compound & case & theory & remark & work function shift ΔΦ on coating (vacuum-level step, excluding band bending) [eV] \\
\hline
rutile TiO$_{2}$, clean (110) surface & ordered monolayer of the carboxylic acid C19H38O2 (R-COOH → RCOO* + H*, R = octadecyl, H* on a surface anion), 5.23 molecules per square nanometre, with 2 in the computational cell & rev-vdW-DF2 & this kind of calculation missed its lab check; sensitive to the slab's thickness; such changes were mostly too negative; not every molecule is bonded to the surface; protons moved, so the layer isn't quite the equation's product & -2.10 \\